First-principles data

When trigonal Hf₂TeS₃ (P3̄m1) is calculated with HISS (remark: doubtful: it includes the strain energy of another functional's geometry), the energy of mixing from HfS2 and HfTe2 in the P-3m1 structure is 17.04 meV/atom.